Q: What does r2SCAN give for a neutral Ru-on-W antisite in WMoRu6 in Amm2 (under -4.5% of biaxial strain in the (11-20) plane, 32-atom cell)?
A: The electronic DOS in a window of about ±0.4 eV centered on the Fermi energy is 0.813 states/eV per atom.

Q: What does WC give for the neutral silver self-interstitial in 4H-Ag in P63/mmc (36-atom cell) (remark: doubtful)?
A: The electronic DOS in a window of about ±0.4 eV centered on the Fermi energy is 0.238 states/eV per atom.

Q: What does r²SCAN+D4 give for Bi3Se4 in R-3m (remark: doubtful)?
A: The electronic DOS in a window of about ±0.4 eV centered on the Fermi energy is 0.339 states/eV per atom.

Task: estimate the r²SCAN+rVV10 result for Pd2Co5 in C2/m.
Answer: electronic DOS in a window of about ±0.4 eV centered on the Fermi energy 0.941 states/eV per atom, degree of spin polarisation around EF -68.02 % and maximum local spin moment 2.063 μB